Computed values

rock-salt Ga0.75Sc0.25N doped with 16.7 at.% Lu (cation basis), cell and ions relaxed to zero stress, single Ga28Sc12Lu8N48 SQS cell; r2SCAN meta-GGA (remark: the same calculation in r2SCAN+rVV10 missed its lab check); energy referenced to the wurtzite polymorph 321.6 meV per formula unit
a-SiO2 with CH3 bonded to surface Si at 4.1 groups/nm², O atom (in a molecule with no bond to the surface; bonded to H and P; donating an H bond to O; one of 2 alike) of intact adsorbed BuPO3H2, surface concentration Γ = 0.69 nm⁻²; HSE06 ΔSCF on r2SCAN+rVV10 geometries (remark: not checked against measurements; one small patch, and a learned potential made the glass); core-level O 1s binding-energy shift (relative to O bonded to H and P in gaseous BuPO3H2) -1.65 eV
elementary step Al(CH3)2Cl2* + Rh(CO)2* → Rh(CH3)(CO)2* + Al(CH3)Cl2* on Al/Rh-terminated RhAl(110); r2SCAN+rVV10//rev-vdW-DF2 (remark: this method puts whole depositions too far uphill); reaction energy at infinite separation of the adsorbed species -0.12 eV
clean (110)-oriented NiAl surface, Si atom (in CH3Cl2Si; bonded to C and 2 Cl, and to Ni of the surface) of reacted SiMeCl3 (split into CH3Cl2Si (on Ni) and Cl (on Al and Ni)), surface concentration Γ = 1.08 nm⁻²; RPBE ΔSCF on r2SCAN+rVV10 geometries (remark: its lab check passed, but had no case like this; other products may be lower); Si 2p3/2 core-electron binding energy (CEBE) from EF on a scale anchored to one measured line 101.03 eV
amorphous Al2O3 with 7.2 OH groups/nm², surface O atom (bonded to 3 Al; accepting an H bond from O; 2.9 Å below the adsorbate-free surface's top heavy atom) beside intact adsorbed SiH2I2, surface concentration Γ = 0.90 nm⁻²; r2SCAN+rVV10 (remark: one small patch, and a learned potential made the glass; the surface is metastable, as it has a lower form; partly dissociated, with a bond stretched by over 18%; a bond of the surface opens); shortest O–Al bond length 1.79 angstrom; length of the longest oxygen–aluminum bond 1.93 angstrom; H-bond distance as acceptor, measured to the H on the donor O 1.61 angstrom
atomic H adsorbed on Ir(111) precovered with 5.6 CO per nm², 1.61 nm² cell; RPBE//rev-vdW-DF2 (remark: the same calculation in rev-vdW-DF2 missed its lab check on clean surfaces; the clean surface's cell may differ in width); weakening of adsorption relative to the clean surface (positive if weaker) 0.08 eV
bilayer of PtSSe (S-Pt-Se from the bottom) on H-MoTe2 with its upper layer shifted 7/12 of the cell's long diagonal from AbA AcB stacking, sites lettered from the bottom, anions in capitals, strained to a common lattice, AbA BaC is at 1/3; r2SCAN+rVV10 (remark: not checked against measurements); E − E(AbA BaC) 18.56 meV per unit cell; interlayer spacing d (between the facing atomic planes) 3.258 angstrom; ΔV (top vacuum − bottom vacuum) 379.1 mV
clean TiN (100) facet, reaction [C2H3O2]* + Mo(C6H6)2 → [C2H3O2]Mo(C6H6)* + C6H6 at a full inhibitor layer of acetic acid (bound by AcOH → C2H3O2* + ½ H2; 5.6 per nm²), less one molecule per cell,, cell footprint 1.78 nm², gas pressure set to 10 Pa; transition-state theory on rev-vdW-DF2//r2SCAN+rVV10 (remark: not checked against measurements; a structure isn't fully relaxed; from a constrained structure, not a true saddle; its electronic state is in doubt; with estimated vibrations); log10 of the net rate per site in s⁻¹ at 150 °C, ignoring competing reactions -32.7; log10 of the net rate per site in s⁻¹ at 250 °C, ignoring competing reactions -26.4; log10 of the net rate per site in s⁻¹ at 350 °C, ignoring competing reactions -22.1
gas-phase dissociative ionization e⁻ + Pd(PMe3) → Pd + PMe3⁺ + 2 e⁻; ωB97M-V//ωB97X-D3(BJ) (remark: not checked against measurements; unsure, as CCSD(T) disagrees); thermochemical threshold at 0 K 9.52 eV
an isolated pair of neutral Si and Ba atoms, lowest electronic state found, relative to the separate atoms; scalar-relativistic Hartree-Fock (remark: not checked against measurements); interaction energy ΔE_int at 2 Å 4.130 eV; interaction energy ΔE_int at 2.2 Å 2.138 eV; interaction energy ΔE_int at 2.4 Å 0.504 eV
gaseous Sn(NMe2)2, name: bis(dimethylamido)tin; binary-encounter-Bethe (BEB) theory on Hartree-Fock orbitals with an ωB97M-V threshold (remark: not checked against measurements); total electron-impact ionization cross section Q_ion(50 eV) 19.1 Å²; total electron-impact ionization cross section Q_ion(70 eV) 20.0 Å²; total electron-impact ionization cross section Q_ion(100 eV) 19.2 Å²; total electron-impact ionization cross section Q_ion(200 eV) 15.0 Å²; total electron-impact ionization cross section Q_ion(500 eV) 8.69 Å²; total electron-impact ionization cross section Q_ion(1000 eV) 5.24 Å²
amorphous form of In2O3, O atom (bonded to 4 In; to 3 In without the defect; 3.78 Å from the defect) at an O vacancy (charge +2; the missing O was bonded to 4 In; nearest metals In at 2.2 Å, In at 2.3 Å, In at 2.3 Å, In at 2.7 Å and In at 3.6 Å); r2SCAN meta-GGA (remark: not checked against measurements; a learned potential made the glass; includes a lasting rearrangement of the glass; without the cell's charged background, about 0.2 eV higher per unit of positive charge; with the core hole its sign may differ); initial-state O 1s core-level binding energy shift relative to the O average in the defect-free film -0.03 eV; initial-state ΔBE(O 1s) vs. the same atom without the defect 0.03 eV
[MnF(OH)(H2O)4]⁺ cation in water, octahedral coordination, spin multiplicity 5; B3LYP-D4/C-PCM with 12 explicit outer waters; mean length of the Mn–F bonds 1.855 angstrom; average Mn–O distance to the hydroxo ligands 1.845 angstrom; mean Mn–O(water) bond distance 2.139 angstrom; hydrogen-bond number NHB (donor: solute, acceptor: outer waters) 8; total number of HBs accepted from the outer solvating waters 4
amorphous Si3N4 with 4.3 NH2 and 4.3 NH per nm², band of the Si-N stretch of NH2 bonded to Si (mixed with the motion of the slab's own bonds; wag of NH2 bonded to Si; 6 modes per cell), 1.2 nm² cell; r2SCAN+rVV10 (remark: such values missed their lab check in r2SCAN+rVV10; one small patch, and a learned potential made the glass); lowest harmonic normal-mode frequency within the band 774 1/cm; highest harmonic frequency in the band 850 1/cm; harmonic wavenumber ν̃ probed by a surface-normal electric field 832 1/cm; IR frequency in the harmonic approximation, with the E-field along the surface 797 1/cm
monoclinic HfO2 [P21/c], Rh_Hf, M_tot = 0 μ_B at q = -3, M_tot = 1 μ_B at q = -4, metastable state at q = -3; HISS (remark: a lower electronic state was found; one charge is never the lowest (negative U); the host also self-traps holes; such values missed their lab check); vertical PL energy, valence band hole captured by the defect at q = -4 4.04 eV
rutile (TiO2), Zn_Ti; DD-RSH-CAM (remark: this charge state isn't settled); shortest Zn–O bond length, q = +2 1.90 angstrom; off-center distance of the Zn dopant, charge state +2 0.33 angstrom; shortest Zn–O bond length, q = -2 2.08 angstrom; off-center distance of the Zn dopant, charge state -2 0.01 angstrom